First-principles data

CO2Ta2W in Amm2 was studied in DFT (r2SCAN), where its DOS near EF (about ±0.2 eV) equals 0.499 states/eV per atom, its orientationally averaged unscreened plasma frequency equals 3.984 eV and its direction-averaged ρλ equals 12.33 10⁻¹⁶ Ω m².